Computed values

| Formula | Symmetry | Functional | Remark | Volume [Å³ per atom] |
|---|---|---|---|---|
| Ni2Cu2AgCa | Imm2, #44 | TM | - | 14.1 |
| Sc3CAs | Cmcm | PET-OMat-S (machine-learned potential) | - | 17.4 |
| ordered Mo0.75W0.25Te2 | Pm, #6 | r²SCAN+D3(BJ) | - | 25.9 |
| RuMo5Nb6 | Immm, #71 | r²SCAN+D3(BJ)-ATM | - | 16.4 |
| ZnBaS2 | P4_2/m, #84 | GGA-PBEsol | - | 30.6 |
| Ag3Pt2Pd3 | Amm2, #38 | HISS | - | 15.8 |
| BeHg4S5 | I-4 | r²SCAN | - | 23.2 |
| Mo2Ta5 | R-3m, #166 | GGA-PBEsol | - | 16.9 |
| SnCs2Br2I2 | I4/mmm, #139 | GGA-PBEsol | - | 44.7 |
| Ir3Mn | P6_3/mmc, #194 | r²SCAN+rVV10 | not the ground state | 13.7 |
| Al3PdNb2 | P6_3/mmc, #194 | MACE-MPA-0 (machine-learned potential) | - | 15.9 |
| Sn2SeSC2N2F2 | Pmn21 | r²SCAN+rVV10 | - | 19.9 |